| Formula | Space group | Functional | Formation energy [eV per atom] |
|---|---|---|---|
| La2IrI2 | R-3m | r2SCAN meta-GGA | -1.30 |
| cubic lithium zinc nitride (Li9Zn7N8) | F-43m, no. 216 | r2SCAN meta-GGA | -0.38 |